Calculated properties

formula & symmetry & system & functional & remark & migration barrier (within the (001) plane) [eV] & top of the highest hop in which the guest moves (above the lowest guest-vacancy pair) [eV] \\
\hline
Ti2AlC & P63/mmc & vacancy-mediated In diffusion, substitutional on the Al site, paired with V_Al & r2SCAN & not checked against measurements; activation energies built on it missed their lab check & 0.87 & 0.72 \\